Computed values

fivefold-coordinated site on ScF3(100), reaction Sc* + F* + H2O(g) → Sc(OH)* + HF(g) at a top Sc atom (originally bonded to 5 F), 1.62 nm² cell by HSE06-D3(BJ)//r²SCAN+rVV10 (remark: not checked against measurements; includes a rearrangement of the surface) → ΔE_uptake of the ligand 0.53 eV
bare CoO(100), reaction Co* + H(Me2amd)(g) → Co(Me2amd)* + H* (on O) (Me2amd = N,N'-dimethylacetamidinate) at a top Co atom (originally bonded to 5 O), 1.42 nm² cell by r²SCAN+rVV10 (remark: not checked against measurements; a state may be metastable) → ΔE_uptake of the ligand -1.41 eV
(11-20) surface of α-AlF3, reaction Al(NMe2)2* + F* + Ga(NMe2)3(g) → Al(NMe2)3* + GaF(NMe2)2(g) at a top Al atom (originally bonded to 5 F), 1.39 nm² cell by ωB97M-V//r²SCAN+rVV10 (remark: not checked against measurements; a state may be metastable) → ΔE_uptake of the ligand 1.49 eV
fluorinated m-HfO2(-111) with 18.3 F/nm², reaction Hf(hfac)2* + F* + Hhfac(g) → Hf(hfac)3* + HF(g) at a top Hf atom (originally bonded to 6 F; already out on the surface, 6.3 Å from its lattice site), in a rebuilt form of the surface, 1.31 nm² cell by ωB97M-V//r²SCAN+rVV10 (remark: not checked against measurements; crowded by its periodic images; the surface has many rebuilt forms, and lower ones may exist; the surface is metastable, as it has a lower form) → ΔE_uptake of the ligand 0.28 eV
(100) surface of β-ZrF4 with one ZrF4 unit added, reaction Zr(tfac)3* + F* + Htfac(g) → Zr(tfac)4* + HF(g) (tfac = trifluoroacetylacetonate) at the added Zr atom (originally bonded to 6 F), 1.54 nm² cell by rev-vdW-DF2//r²SCAN+rVV10 (remark: not checked against measurements; a state may be metastable; crowded by its periodic images) → ΔE_uptake of the ligand 0.92 eV
ZnF2(110) with a single ZnF2 unit added, reaction Zn* + F* + HBr(g) → ZnBr* + HF(g) at the added Zn atom (originally bonded to 5 F), 1.65 nm² cell by RPBE//r²SCAN+rVV10 (remark: not checked against measurements) → ΔE_uptake of the ligand -0.47 eV
(110) NiF2, reaction Ni* + TMEDA(g) → Ni(TMEDA)* (TMEDA = tetramethylethylenediamine) at a top Ni atom (originally bonded to 5 F), 1.20 nm² cell by ωB97M-V//r²SCAN+rVV10 (remark: not checked against measurements) → ΔE_uptake of the ligand -3.08 eV
fluorinated α-Al2O3 (0001) surface with an F coverage of 10.2 nm⁻², reaction Al* + CH3CN(g) → Al(CH3CN)* at a top Al atom (originally bonded to 3 F and 3 O), in a rebuilt form of the surface, 1.37 nm² cell by r²SCAN+rVV10 (remark: not checked against measurements; the surface has many rebuilt forms, and lower ones may exist) → ΔE_uptake of the ligand -2.07 eV
(100) AgCl, reaction Ag* + Cl* + HCOOH(g) → Ag(HCOO)* + HCl(g) at a top Ag atom (originally bonded to 4 Cl), 1.81 nm² cell by HSE06-D3(BJ)//r²SCAN+rVV10 (remark: not checked against measurements; the whole slab distorted, so it may not be the real surface) → ΔE_uptake of the ligand 0.99 eV
(10-10) LaCl3, reaction La(OCH3)2* + Cl* + CH3OH(g) → La(OCH3)3* + HCl(g) at a top La atom (originally bonded to 8 Cl), 1.96 nm² cell by rev-vdW-DF2//r²SCAN+rVV10 (remark: not checked against measurements; a state may be metastable) → ΔE_uptake of the ligand 0.61 eV
GaN(0001) with 0.75 ML F (relative to top-layer Ga), reaction Ga(NMe2)* + F* + Ga(NMe2)3(g) → Ga(NMe2)2* + GaF(NMe2)2(g) at a top Ga atom (originally bonded to 3 N and 3 F), 1.40 nm² cell by ωB97M-V//r²SCAN+rVV10 (remark: not checked against measurements; a state may be metastable; the polar slab has an unscreened field) → ΔE_uptake of the ligand -0.39 eV
(10-14) MgCl2, reaction Mg(OH)* + Cl* + H2O(g) → Mg(OH)2* + HCl(g) at a top Mg atom (originally bonded to 5 Cl), 1.56 nm² cell by rev-vdW-DF2//r²SCAN+rVV10 (remark: not checked against measurements) → ΔE_uptake of the ligand 0.13 eV